Simulation summary

crystal & symmetry & case & functional & calculated energy gap [eV] \\
\hline
LaIrSbO & P4/nmm & (101) surface, 7.6 Å film & TM & 0.00 \\